Simulation summary

At the PET-MAD-S 1.6 (machine-learned potential) level, ZnSiN<sub>2</sub> (P3m1, no. 156) shows a lowest Γ-point phonon frequency excluding acoustic modes (imaginary reported as negative) of 180.0 cm-1.
According to GFN1-xTB (tight binding), hexagonal-diamond Ge (under biaxial strain of -1% in the (0001) plane) has a lowest Γ-point phonon frequency excluding acoustic modes (imaginary reported as negative) of 47.68 cm-1.
At the MACE-MPA-0 (machine-learned potential) level, Ni3Cu3Sn2 (Amm2) shows a lowest Γ-point phonon frequency excluding acoustic modes (imaginary reported as negative) of 82.78 cm-1.
At the MACE-MPA-0 (machine-learned potential) level, Sr<sub>2</sub>HfZrO<sub>6</sub> (Amm2, no. 38) shows a lowest Γ-point phonon frequency excluding acoustic modes (imaginary reported as negative) of 18.75 cm-1.
According to PET-MAD-S 1.6 (machine-learned potential), WMoO<sub>4</sub> (P-42<sub>1</sub>m, no. 113) has a lowest Γ-point phonon frequency excluding acoustic modes (imaginary reported as negative) of 133.8 cm-1.
According to PET-MAD-S 1.6 (machine-learned potential), TaVSe<sub>5</sub> (I4mm, no. 107) has a lowest Γ-point phonon frequency excluding acoustic modes (imaginary reported as negative) of -49.14 cm-1.
According to GFN1-xTB (tight binding), InGaAlP<sub>3</sub> (Cm, no. 8) has a lowest Γ-point phonon frequency excluding acoustic modes (imaginary reported as negative) of 68.41 cm-1.
At the PET-MAD-S 1.6 (machine-learned potential) level, SiSn (Fmmm, no. 69) shows a lowest Γ-point phonon frequency excluding acoustic modes (imaginary reported as negative) of 89.80 cm-1.
According to DFT (PBEsol), a nanosheet of WAsBr (strained +2% along both in-plane axes) has a lowest Γ-point phonon frequency excluding acoustic modes (imaginary reported as negative) of 141.0 cm-1.
At the DFT-LDA level, AuGaBr<sub>4</sub> (C2/m, no. 12) shows a lowest Γ-point phonon frequency excluding acoustic modes (imaginary reported as negative) of 23.53 cm-1.
According to rigid-ion Morse (force field), Ba2ZrTiO6 (P4mm) (-2% biaxial strain in the (110) plane) (remark: doubtful) has a lowest Γ-point phonon frequency excluding acoustic modes (imaginary reported as negative) of 107.7 cm-1.
According to DFT (PBE), HgS (P3<sub>2</sub>21, no. 154) has a lowest Γ-point phonon frequency excluding acoustic modes (imaginary reported as negative) of 33.79 cm-1 and an average high-frequency dielectric constant of 6.278. Experimentally, HgS (P3221) has an electronic permittivity of 6.3 (α, in the basal plane).
According to SevenNet-l3i5 (machine-learned potential), CaZn<sub>2</sub>Ga<sub>2</sub> (P4/nmm, no. 129) has a lowest Γ-point phonon frequency excluding acoustic modes (imaginary reported as negative) of 34.25 cm-1.
At the PET-MAD-S 1.6 (machine-learned potential) level, ZrNbMo<sub>2</sub> (P2/m, no. 10) shows a lowest Γ-point phonon frequency excluding acoustic modes (imaginary reported as negative) of 131.3 cm-1.
According to PBE+D3(BJ), Bi<sub>2</sub>SeTe<sub>2</sub> (R-3m, no. 166) has a lowest Γ-point phonon frequency excluding acoustic modes (imaginary reported as negative) of 41.45 cm-1.
According to DFT (PBEsol), 2H-CuInO2 (P63/mmc) has a lowest Γ-point phonon frequency excluding acoustic modes (imaginary reported as negative) of 35.64 cm-1.
According to GFN1-xTB (tight binding), InGaPAs (R3m) (-0.5% biaxial strain in the (0001) plane) has a lowest Γ-point phonon frequency excluding acoustic modes (imaginary reported as negative) of 33.76 cm-1.
According to PET-MAD-S 1.6 (machine-learned potential), PbCd<sub>4</sub>S<sub>5</sub> (I4/mmm, no. 139) has a lowest Γ-point phonon frequency excluding acoustic modes (imaginary reported as negative) of 38.62 cm-1.
According to DFT (PBEsol), InGaN2 (R3m) has a lowest Γ-point phonon frequency excluding acoustic modes (imaginary reported as negative) of 102.8 cm-1.
According to PET-OMat-S (machine-learned potential), a sheet of Al2SeS has a lowest Γ-point phonon frequency excluding acoustic modes (imaginary reported as negative) of 52.52 cm-1.
According to DFT (r2SCAN), ScCu<sub>2</sub> (I4/mmm, no. 139) has a lowest Γ-point phonon frequency excluding acoustic modes (imaginary reported as negative) of 160.7 cm-1.
According to PET-OMAD-S (machine-learned potential), Ta5Nb (Pmm2) has a lowest Γ-point phonon frequency excluding acoustic modes (imaginary reported as negative) of -161.0 cm-1.
At the DFT (PBEsol) level, PbCaNb2O6 (P4/mmm) shows a lowest Γ-point phonon frequency excluding acoustic modes (imaginary reported as negative) of -78.01 cm-1.
According to DFT (PBEsol), a nanosheet of ZrSnSe<sub>4</sub> (strained +1.2% along both in-plane axes) has a lowest Γ-point phonon frequency excluding acoustic modes (imaginary reported as negative) of 13.86 cm-1.
According to MACE-MPA-0 (machine-learned potential), MoB<sub>2</sub> (P6<sub>3</sub>/mmc, no. 194) has a lowest Γ-point phonon frequency excluding acoustic modes (imaginary reported as negative) of 123.9 cm-1.
According to DFT (PBE), LiBGeO<sub>4</sub> (I-4, no. 82) (+1.5% shear, axes [110] and [001]) has a lowest Γ-point phonon frequency excluding acoustic modes (imaginary reported as negative) of 230.8 cm-1, an average high-frequency dielectric constant of 3.031 and a directionally averaged long-wavelength refractive index of 1.741. When unstrained LiBGeO4 (I-4) is measured, the refractive index is 1.6857 (at 589 nm, middle principal value).
According to PET-MAD-S 1.6 (machine-learned potential), TlY<sub>2</sub>CuS<sub>4</sub> (Cmcm, no. 63) has a lowest Γ-point phonon frequency excluding acoustic modes (imaginary reported as negative) of 32.70 cm-1.
At the DFT (PBE) level, CaBaSn<sub>2</sub>O<sub>6</sub> (P4/mmm, no. 123) shows a lowest Γ-point phonon frequency excluding acoustic modes (imaginary reported as negative) of -125.8 cm-1, an average high-frequency dielectric constant of 4.651 and a directionally averaged long-wavelength refractive index of 2.157.
At the DFT (PBEsol) level, GeSi<sub>7</sub> (Pmm2, no. 25) shows a lowest Γ-point phonon frequency excluding acoustic modes (imaginary reported as negative) of 102.9 cm-1.
At the DFT (r2SCAN) level, zinc-blende BP (F-43m) (-1.5% uniaxial strain along [111]) shows a lowest Γ-point phonon frequency excluding acoustic modes (imaginary reported as negative) of 822.3 cm-1.
According to GFN1-xTB (tight binding), 4H-GeC (under biaxial strain of -1% in the (0001) plane) has a lowest Γ-point phonon frequency excluding acoustic modes (imaginary reported as negative) of 100.3 cm-1.
At the DFT (PBEsol) level, MgHgSeTe (R3m, no. 160) (-1.5% uniaxial strain parallel to [1-100]) shows a lowest Γ-point phonon frequency excluding acoustic modes (imaginary reported as negative) of 28.61 cm-1.